First-principles data

| crystal | symmetry | case | theory | mean outward shift of the defect site's first shell of neighbours [Å] | largest shift of a host atom [Å] |
|---|---|---|---|---|---|
| Ca2PdCu4Ge3 | P-4m2 | neutral Ge vacancy (5-fold site), 30-atom cell | r²SCAN | -0.437 | 2.659 |
| YAu4Sn | P4/mmm | neutral Sn vacancy, 24-atom cell | r²SCAN | -0.089 | 0.093 |